DFT results

Crystal & Case & Functional & Remark & Result \\
\hline
amorphous SiO₂ surface with 4.1 OH groups per nm² & band of the C-C stretch of CH3 bonded to C (the lower in wavenumber of 2 such; 2 modes per cell) at the reacting site after the step O-H* + SiMe3(NEt2) → O-SiMe2(NEt2)* + CH4, simulation cell of 1.5 nm² & GGA-PBEsol & not checked against measurements; one small patch, and a learned potential made the glass; the product may have lower forms; rough, from few k-points & absolute IR intensity A per cell (E ∥ surface, both directions summed) 98 km/mol \\
H-terminated Si(111) (apart from the reaction site) & band of the bend of SiH bonded to three Si (4 modes per cell) beside the reacting site before the step SiH2Cl2(g) → SiHCl2* + H* (at two neighbouring top atoms (bare Si and bare Si)), simulation cell of 1.2 nm² & r²SCAN+rVV10 & not checked against measurements & infrared intensity per cell for polarization perpendicular to the surface 0.0 km/mol \\
β-Si₃N₄(0001) (NH₂: 6.0 nm⁻², NH: 6.0 nm⁻²) & band of the antisymmetric N-H stretch of NH2 bonded to Si (one mode per cell) at the reacting site after the step Ru(dmbd)(CO)3 → Ru(dmbd)(CO)2* + CO (dmbd = 2,3-dimethylbutadiene), simulation cell of 1.5 nm² & rev-vdW-DF2 & not checked against measurements; the product may have lower forms & infrared intensity per cell for polarization perpendicular to the surface 0.5 km/mol \\